Computed values

At the optB88-vdW level, Cd6SSe2Te3 in P3m1 shows a theoretical energy band gap of 0.00 eV.
According to r2SCAN+rVV10, an atomically thin sheet of GaTe has a theoretical energy band gap of 1.85 eV.
According to PW91, W2Co2CS in Pmn21 (+1% uniaxial strain along [010]) has a theoretical energy band gap of 0.00 eV.
According to DFT-LDA, MgS in P63mc (+2% biaxial strain in the (0001) plane, other dimensions held) has a theoretical energy band gap of 3.12 eV.
At the DFT-LDA level, TiRu3Al2 in P-3m1 shows a theoretical energy band gap of 0.00 eV.
According to HSE, zinc-blende BeSe in F-43m (ε_[111] = -1.2%, uniaxial) has a theoretical energy band gap of 3.38 eV. In experiments on unstrained BeSe (F-43m), the band gap is 4.2 eV.
At the HSE06+D3(BJ) level, 2H-AlN shows a theoretical energy band gap of 5.54 eV. In experiments on it, the band gap is 6.2 eV (2H, direct).
According to PW91, orthorhombic PbCl2 has a theoretical energy band gap of 3.83 eV. In the lab, it shows a band gap of 4.88 eV (orthorhombic, 298 K).
At the HSE03 level, SbGaSe2Te in R3m (remark: doubtful: the step to a band edge, which was taken from another method's bands, may not hold here) shows a theoretical energy band gap of 0.00 eV.
According to r2SCAN+SOC, β-Pt2Si ((0001) in-plane biaxial strain of -4.5%, no out-of-plane cell relaxation) has a theoretical energy band gap of 0.00 eV.
At the DFT-LDA level, Al2PAs in P3m1 ((0001) in-plane biaxial strain of +3.6%, no out-of-plane cell relaxation) shows a theoretical energy band gap of 1.27 eV.
At the HSEsol level, Lu2InGaO6 in P-6m2 shows a theoretical energy band gap of 3.74 eV.
At the r²SCAN level, Pd5Al3 in Pbam shows a theoretical energy band gap of 0.00 eV.
At the GGA-PBEsol level, Pb2CoZnS4 in P4/mmm (P = 1 GPa) shows a theoretical energy band gap of 0.00 eV.
At the GW (G0W0@PBE) level, GaAl2Sb3 in P3m1 (uniaxial ε_[0001] = +2.4%, ε⊥ = 0) shows a theoretical energy band gap of 0.74 eV.
At the mBJ level, chalcopyrite CdSnSb2 (biaxially strained by -1.5% in the (001) plane) (remark: doubtful: the gap is so narrow that the bands may be crossed or inverted) shows a theoretical energy band gap of 0.13 eV.